At the PBEsol on r²SCAN+rVV10 geometries level, the TiC/Al0.67Sc0.33N/TiC stack in short circuit ((0001)-oriented wurtzite film, Ti-terminated (111) electrodes) (8-cation-plane alloy slab with ordered zigzag chains of the minor cation, TiC in the NaCl structure epitaxially strained to the slab, atomically abrupt contacts, no domain walls) (remark: the same calculation in r2SCAN+rVV10 missed its lab check; the electrode is strained by up to 7.1%; a band edge is near the Fermi level in r2SCAN+rVV10, so carriers may spill into the film; includes any change in the interface's bonding) shows an electron barrier with polarization pointing away from the electrode minus that with it pointing toward the electrode of 0.37 eV.
According to r²SCAN+rVV10, a shorted capacitor of polar (Pca21) Hf0.5Zr0.5O2 (001) between Ti-ended TiN(111) electrodes (8 cation planes thick, ordered alloy, rock-salt TiN strained to fit the film, abrupt single-domain model, polarization counted from cubic fluorite, with 1/2 F added for each outermost cation at its top interface, at the top electrode) (remark: this method missed its lab check; sensitive to spin; includes any change in the interface's bonding) has an electron barrier with polarization pointing away from the electrode minus that with it pointing toward the electrode of -0.19 eV, a change in electron Schottky barrier height on polarization reversal, scaled to a thick film (P away from minus toward the electrode) of -0.20 eV and an effective interfacial screening length of -0.016 Å.
At the PBEsol with a finer k-mesh on r²SCAN+rVV10 geometries level, a shorted capacitor of tetragonal (P4mm) PbTiO3 (001) between Pt(001) electrodes (17 cation planes thick, ending in TiO2, fcc Pt strained to fit the film, abrupt single-domain model, with Nb in place of all the outermost cations at its top interface, at the top electrode) (remark: the same calculation in r2SCAN+rVV10 missed its lab check; a band edge may be pinned at the Fermi level; includes any change in the interface's bonding) shows an electron barrier with polarization pointing away from the electrode minus that with it pointing toward the electrode of -0.25 eV.
At the RPBE on r²SCAN+rVV10 geometries level, a shorted capacitor of tetragonal (P4mm) PbTiO3 (001) between SrO-ended SrRuO3(001) electrodes (17 cation planes thick, ending in TiO2, cubic perovskite SrRuO3 strained to fit the film, abrupt single-domain model, with Sn in place of all the outermost cations at its top interface, at the bottom electrode) (remark: the same calculation in r2SCAN+rVV10 missed its lab check; sensitive to spin; a band edge is near the Fermi level in r2SCAN+rVV10, so carriers may spill into the film; carriers spilled into the film in r2SCAN+rVV10, so barriers and fields reflect a pinned band edge, not the interface; includes any change in the interface's bonding) shows an electron barrier with polarization pointing away from the electrode minus that with it pointing toward the electrode of 1.29 eV.
According to PBEsol with a finer k-mesh on r²SCAN+rVV10 geometries, an orthorhombic (Pca2_1) Hf0.5Zr0.5O2(001) ferroelectric capacitor with W(110) electrodes at zero bias (8 cation planes thick, ordered alloy, bcc W strained to fit the film, abrupt single-domain model, polarization counted from cubic fluorite, with 1/2 F added for each outermost cation at its top interface, at the bottom electrode) (remark: the same calculation in r2SCAN+rVV10 missed its lab check; includes any change in the interface's bonding) has an electron barrier with polarization pointing away from the electrode minus that with it pointing toward the electrode of -0.16 eV.
At the r²SCAN+rVV10 level, an orthorhombic (Pca2_1) Hf0.5Zr0.5O2(001) ferroelectric capacitor with Mo(110) electrodes at zero bias (8 cation planes thick, ordered alloy, bcc Mo strained to fit the film, abrupt single-domain model, polarization counted from cubic fluorite, with La in place of all the outermost cations and 1/2 O removed for each outermost cation at its top interface, at the bottom electrode) (remark: this method missed its lab check; includes any change in the interface's bonding) shows an electron barrier with polarization pointing away from the electrode minus that with it pointing toward the electrode of 0.12 eV, a change in electron Schottky barrier height on polarization reversal, scaled to a thick film (P away from minus toward the electrode) of 0.14 eV and an effective interfacial screening length of 0.011 Å.
At the spin-polarized r²SCAN+rVV10 on geometries relaxed without spin level, a short-circuited SrMoO3(001)/wurtzite Al0.67Sc0.33N(0001)/SrMoO3(001) capacitor with SrO-terminated electrodes (8 cation planes thick, ordered alloy with zigzag chains of the rarer cation, cubic perovskite SrMoO3 strained to fit the film, abrupt single-domain model) (remark: the same calculation in r2SCAN+rVV10 missed its lab check; an electrode reconstructed; sensitive to spin; carriers spilled into the film in r2SCAN+rVV10, so barriers and fields reflect a pinned band edge, not the interface; includes any change in the interface's bonding) shows an electron barrier with polarization pointing away from the electrode minus that with it pointing toward the electrode of 2.87 eV.
At the RPBE on r²SCAN+rVV10 geometries level, a shorted capacitor of wurtzite Al0.67Sc0.33N (0001) between Ti-ended TiN(111) electrodes (8 cation planes thick, ordered alloy with zigzag chains of the rarer cation, rock-salt TiN strained to fit the film, single domain, with 1/3 N added for each outermost cation at its top interface, at the top electrode) (remark: the same calculation in r2SCAN+rVV10 missed its lab check; the electrode is strained by up to 5.6%; an interface reacted; carriers spilled into the film in r2SCAN+rVV10, so barriers and fields reflect a pinned band edge, not the interface; includes any change in the interface's bonding) shows an electron barrier with polarization pointing away from the electrode minus that with it pointing toward the electrode of -1.84 eV.
According to PBEsol on r²SCAN+rVV10 geometries, a shorted MIM capacitor with a wurtzite AlN(0001) dielectric and Pt(110) electrodes (8 cation layers thick, fcc Pt strained to match the film, abrupt interfaces, single domain) (remark: the same calculation in r2SCAN+rVV10 missed its lab check; an electrode reconstructed; includes any change in the interface's bonding) has an electron barrier with polarization pointing away from the electrode minus that with it pointing toward the electrode of 0.14 eV.
According to PBEsol with a finer k-mesh on r²SCAN+rVV10 geometries, (0001)-oriented wurtzite-type GaN between N-terminated MoN(0001) electrodes at zero bias (8-cation-layer film, MoN electrodes (NiAs structure) strained to the film's lattice, monodomain, sharp interfaces) (remark: the same calculation in r2SCAN+rVV10 missed its lab check; an electrode reconstructed; carriers spilled into the film in r2SCAN+rVV10, so barriers and fields reflect a pinned band edge, not the interface; includes any change in the interface's bonding) has an electron barrier with polarization pointing away from the electrode minus that with it pointing toward the electrode of -2.15 eV.
According to r²SCAN+rVV10, a short-circuited TaC(111)/ZrO2(001)/TaC(111) capacitor with a polar Pca2_1 film and C-terminated electrodes (thickness: 8 cation planes, electrodes: TaC (B1) strained to the film, model: abrupt single-domain, P reference: cubic fluorite) (remark: this method missed its lab check; an electrode reconstructed; includes any change in the interface's bonding) has an electron barrier with polarization pointing away from the electrode minus that with it pointing toward the electrode of -0.01 eV, a change in electron Schottky barrier height on polarization reversal, scaled to a thick film (P away from minus toward the electrode) of -0.01 eV and an effective interfacial screening length of 0.000 Å.
According to RPBE on r²SCAN+rVV10 geometries, the TiC/GaN/TiC stack in short circuit ((0001)-oriented wurtzite film, Ti-terminated (111) electrodes) (8 cation layers, mismatch taken up by straining the rock-salt TiC, abrupt interfaces, no domain walls) (remark: the same calculation in r2SCAN+rVV10 missed its lab check; a band edge is near the Fermi level in r2SCAN+rVV10, so carriers may spill into the film; includes any change in the interface's bonding) has an electron barrier with polarization pointing away from the electrode minus that with it pointing toward the electrode of -0.84 eV.
At the PBEsol with a finer k-mesh on r²SCAN+rVV10 geometries level, a shorted capacitor of tetragonal (P4mm) PbTiO3 (001) between TiN(001) electrodes (17 cation planes thick, ending in TiO2, rock-salt TiN strained to fit the film, abrupt single-domain model) (remark: the same calculation in r2SCAN+rVV10 missed its lab check; the electrode is strained by up to 8.1%; sensitive to the k-mesh; carriers spilled into the film in r2SCAN+rVV10, so barriers and fields reflect a pinned band edge, not the interface; includes any change in the interface's bonding) shows an electron barrier with polarization pointing away from the electrode minus that with it pointing toward the electrode of 0.69 eV.
According to TASK on r²SCAN+rVV10 geometries, a short-circuited TiB2(0001)/Hf0.5Zr0.5O2(001)/TiB2(0001) capacitor with a polar Pca2_1 film and Ti-terminated electrodes (8 cation layers, ordered cation arrangement, AlB2-type TiB2 pseudomorphic to the film, single ferroelectric domain, abrupt junctions, P relative to centrosymmetric cubic fluorite) (remark: the same calculation in r2SCAN+rVV10 missed its lab check; a band edge is near the Fermi level in r2SCAN+rVV10, so carriers may spill into the film; includes any change in the interface's bonding) has an electron barrier with polarization pointing away from the electrode minus that with it pointing toward the electrode of 0.89 eV.
According to LDA on r²SCAN+rVV10 geometries, a short-circuited IrAl/BaTiO3/IrAl (001) heterostructure with Ir-terminated IrAl and with BaTiO3 in the tetragonal P4mm phase (16 cation planes thick, ending in TiO2 below and BaO above, CsCl-type IrAl strained to fit the film, abrupt single-domain model, at the bottom electrode) (remark: the same calculation in r2SCAN+rVV10 missed its lab check; the electrode is strained by up to 6.2%; a band edge may be pinned at the Fermi level; carriers spilled into the film in r2SCAN+rVV10, so barriers and fields reflect a pinned band edge, not the interface; includes any change in the interface's bonding) has an electron barrier with polarization pointing away from the electrode minus that with it pointing toward the electrode of 0.36 eV.
At the PBEsol with a finer k-mesh on r²SCAN+rVV10 geometries level, the TaN/Al0.67Sc0.33N/TaN stack in short circuit ((0001)-oriented wurtzite film, N-terminated (111) electrodes) (8-cation-plane alloy slab with ordered zigzag chains of the minor cation, TaN in the NaCl structure epitaxially strained to the slab, atomically abrupt contacts, no domain walls) (remark: the same calculation in r2SCAN+rVV10 missed its lab check; the electrode is strained by up to 5.4%; an electrode reconstructed; includes any change in the interface's bonding) shows an electron barrier with polarization pointing away from the electrode minus that with it pointing toward the electrode of 0.06 eV.
At the RPBE on r²SCAN+rVV10 geometries level, a short-circuited LaNiO3(001)/wurtzite AlN(0001)/LaNiO3(001) capacitor with NiO2-terminated electrodes (8 cation planes thick, cubic perovskite LaNiO3 strained to fit the film, single domain) (remark: the same calculation in r2SCAN+rVV10 missed its lab check; an electrode reconstructed; an interface reacted; sensitive to spin; includes any change in the interface's bonding) shows an electron barrier with polarization pointing away from the electrode minus that with it pointing toward the electrode of -0.15 eV.
At the PBEsol with a finer k-mesh on r²SCAN+rVV10 geometries level, a shorted capacitor of tetragonal (P4mm) PbTiO3 (001) between Ag(001) electrodes (17 cation planes thick, ending in TiO2, fcc Ag strained to fit the film, abrupt single-domain model) (remark: the same calculation in r2SCAN+rVV10 missed its lab check; the electrode is strained by up to 5.0%; carriers spilled into the film in r2SCAN+rVV10, so barriers and fields reflect a pinned band edge, not the interface; includes any change in the interface's bonding) shows an electron barrier with polarization pointing away from the electrode minus that with it pointing toward the electrode of 1.14 eV.
At the RPBE on r²SCAN+rVV10 geometries level, an orthorhombic (Pca2_1) ZrO2(001) ferroelectric capacitor with W(110) electrodes at zero bias (8 cation monolayers, bcc tungsten epitaxially strained to the film, atomically sharp interfaces, single domain, P measured from cubic fluorite) (remark: the same calculation in r2SCAN+rVV10 missed its lab check; includes any change in the interface's bonding) shows an electron barrier with polarization pointing away from the electrode minus that with it pointing toward the electrode of -0.13 eV.
According to r²SCAN+rVV10, the TiN/AlN/TiN stack in short circuit ((0001)-oriented wurtzite film, Ti-terminated (111) electrodes) (16 cation layers, mismatch taken up by straining the rock-salt TiN, abrupt interfaces, no domain walls) (remark: this method missed its lab check; sensitive to spin; includes any change in the interface's bonding) has an electron barrier with polarization pointing away from the electrode minus that with it pointing toward the electrode of -0.38 eV, a change in electron Schottky barrier height on polarization reversal, scaled to a thick film (P away from minus toward the electrode) of -0.38 eV and an effective interfacial screening length of -0.012 Å.
According to PBEsol with a finer k-mesh on r²SCAN+rVV10 geometries, an orthorhombic (Pca2_1) Hf0.5Zr0.5O2(111) ferroelectric capacitor with Ru(0001) electrodes at zero bias (6 cation planes thick, ordered alloy, hcp Ru strained to fit the film, abrupt single-domain model, polarization counted from cubic fluorite, with 1/2 N added for each outermost cation at its top interface, at the bottom electrode) (remark: the same calculation in r2SCAN+rVV10 missed its lab check; includes any change in the interface's bonding) has an electron barrier with polarization pointing away from the electrode minus that with it pointing toward the electrode of -0.14 eV.
According to PBEsol with a finer k-mesh on r²SCAN+rVV10 geometries, the HfN/AlN/HfN stack in short circuit ((0001)-oriented wurtzite film, Hf-terminated (111) electrodes) (8 cation layers, mismatch taken up by straining the rock-salt HfN, abrupt interfaces, no domain walls) (remark: the same calculation in r2SCAN+rVV10 missed its lab check; includes any change in the interface's bonding) has an electron barrier with polarization pointing away from the electrode minus that with it pointing toward the electrode of -1.50 eV.
At the LDA on r²SCAN+rVV10 geometries level, the short-circuited CoSi2/o-Hf0.5Zr0.5O2/CoSi2 heterostructure (polar Pca2_1 phase, Si-terminated electrodes, all layers (111)-oriented) (6 cation layers thick, ordered alloy, fluorite-type CoSi2 strained to match the film, abrupt interfaces, single domain, polarization referenced to cubic fluorite) (remark: the same calculation in r2SCAN+rVV10 missed its lab check; includes any change in the interface's bonding) shows an electron barrier with polarization pointing away from the electrode minus that with it pointing toward the electrode of -0.05 eV.
According to LDA on r²SCAN+rVV10 geometries, a shorted capacitor of tetragonal (P4mm) BaTiO3 (001) between RuO2-ended SrRuO3(001) electrodes (17 cation planes thick, ending in BaO, cubic perovskite SrRuO3 strained to fit the film, abrupt single-domain model, with Pb in place of all the outermost cations at its top interface, at the top electrode) (remark: the same calculation in r2SCAN+rVV10 missed its lab check; sensitive to spin; a band edge may be pinned at the Fermi level; a band edge is near the Fermi level in r2SCAN+rVV10, so carriers may spill into the film; includes any change in the interface's bonding) has an electron barrier with polarization pointing away from the electrode minus that with it pointing toward the electrode of 0.53 eV.
At the LDA on r²SCAN+rVV10 geometries level, an orthorhombic (Pca2_1) ZrO2(001) ferroelectric capacitor with Ir(111) electrodes at zero bias (8 cation layers thick, fcc Ir strained to match the film, abrupt interfaces, single domain, polarization referenced to cubic fluorite) (remark: the same calculation in r2SCAN+rVV10 missed its lab check; the electrode is strained by up to 6.2%; includes any change in the interface's bonding) shows an electron barrier with polarization pointing away from the electrode minus that with it pointing toward the electrode of 0.27 eV.
According to LDA on r²SCAN+rVV10 geometries, a slab of hexagonal wurtzite Al0.75Sc0.25N(0001) in contact on both sides with the (0001) surface of short-circuited zirconium electrodes (8 cation planes across the film, ordered cation sublattice with zigzag chains of the minority species, film's in-plane lattice imposed on hcp Zr, no domain walls) (remark: the same calculation in r2SCAN+rVV10 missed its lab check; an interface reacted; includes any change in the interface's bonding) has an electron barrier with polarization pointing away from the electrode minus that with it pointing toward the electrode of -0.80 eV.
At the PBEsol with a finer k-mesh on r²SCAN+rVV10 geometries level, a shorted capacitor of polar (Pca21) ZrO2 (001) between N-ended WN(0001) electrodes (8 cation planes thick, NiAs-type WN strained to fit the film, abrupt single-domain model, polarization counted from cubic fluorite) (remark: the same calculation in r2SCAN+rVV10 missed its lab check; the electrode is strained by up to 6.8%; an electrode reconstructed; includes any change in the interface's bonding) shows an electron barrier with polarization pointing away from the electrode minus that with it pointing toward the electrode of -1.52 eV.
At the LDA on r²SCAN+rVV10 geometries level, a shorted MIM capacitor with a wurtzite Al0.67Sc0.33N(0001) dielectric and Al(111) electrodes (single-domain film of 8 cation layers, minority cations ordered in zigzag chains, sharp interfaces, fcc Al electrodes strained to the film lattice) (remark: the same calculation in r2SCAN+rVV10 missed its lab check; an electrode reconstructed; includes any change in the interface's bonding) shows an electron barrier with polarization pointing away from the electrode minus that with it pointing toward the electrode of -0.12 eV.
At the PBEsol with a finer k-mesh on r²SCAN+rVV10 geometries level, tetragonal (P4mm) BaTiO3(001) sandwiched between short-circuited Cr(001) electrodes (17 cation planes with TiO2 outermost, Cr in the bcc structure strained to the film's in-plane cell, sharp-interface monodomain model) (remark: the same calculation in r2SCAN+rVV10 missed its lab check; sensitive to spin; carriers spilled into the film in r2SCAN+rVV10, so barriers and fields reflect a pinned band edge, not the interface; includes any change in the interface's bonding) shows an electron barrier with polarization pointing away from the electrode minus that with it pointing toward the electrode of 0.52 eV.
According to PBEsol with a finer k-mesh on r²SCAN+rVV10 geometries, a (001)-oriented ferroelectric BaTiO3 film (P4mm) sandwiched between short-circuited TiN(001) electrodes (17 cation planes thick, ending in TiO2, rock-salt TiN strained to fit the film, abrupt single-domain model) (remark: the same calculation in r2SCAN+rVV10 missed its lab check; the electrode is strained by up to 6.1%; carriers spilled into the film in r2SCAN+rVV10, so barriers and fields reflect a pinned band edge, not the interface; includes any change in the interface's bonding) has an electron barrier with polarization pointing away from the electrode minus that with it pointing toward the electrode of 0.22 eV.
At the spin-polarized r²SCAN+rVV10 on geometries relaxed without spin level, a shorted MIM capacitor with a wurtzite Al0.67Sc0.33N(0001) dielectric and Pt(111) electrodes (8 cation planes thick, ordered alloy with zigzag chains of the rarer cation, at -2% biaxial strain, fcc Pt strained to fit the film, abrupt single-domain model) (remark: the same calculation in r2SCAN+rVV10 missed its lab check; includes any change in the interface's bonding) shows an electron barrier with polarization pointing away from the electrode minus that with it pointing toward the electrode of -0.41 eV.
At the PBEsol on r²SCAN+rVV10 geometries level, a slab of hexagonal wurtzite Al0.75Sc0.25N(0001) in contact on both sides with the (0001) surface of short-circuited hafnium electrodes (8 cation planes across the film, ordered cation sublattice with zigzag chains of the minority species, film's in-plane lattice imposed on hcp Hf, no domain walls) (remark: the same calculation in r2SCAN+rVV10 missed its lab check; an interface reacted; includes any change in the interface's bonding) shows an electron barrier with polarization pointing away from the electrode minus that with it pointing toward the electrode of -0.71 eV.